Calculations on a KBr(100) [Fm-3m]/Ca₃PN(100) [Pm-3m] heterostructure with r2SCAN+rVV10 with HSE06 band edges yield a ΔEv (KBr relative to Ca₃PN) of -4.62 eV and a ΔEc (KBr relative to Ca₃PN) of -0.720 eV.

Calculations on a Fe₃C(110) [Pnma]/SiC(100) [F-43m] stack with r2SCAN+rVV10 with HSE06 band edges (remark: this method failed a lab check: a barrier's change between two metals on one substrate) yield an electron injection barrier of 0.408 eV and a hole injection barrier of 1.82 eV.

Calculations on Ta₂C(0001) [P-3m1]/Y₅Si₃(0001) [P6₃/mcm] with r2SCAN+rVV10 yield an ideal work of separation (W_sep) of 3.67 J m-2, a closest atomic contact across the interface of 2.62 angstrom and a CPD of 1.35 eV.

Calculations on mercury in copper at 600 K with DFT (r2SCAN) yield a grain-boundary segregation free energy ΔG_seg of -0.527 eV, a grain boundary segregation energy for the lowest-energy site of -0.887 eV and a volume change per solute atom of 9.76 Å3.